Calculated properties

Q: What does DFT-r2SCAN give for the (211) surface of perovskite-type YRh$_3$B (space group No. 221)?
A: The WF is 4.01 eV.

Q: What does DFT-r2SCAN give for the (10-13) surface of ScTiB4 (space group P6/mmm)?
A: The WF is 3.98 eV.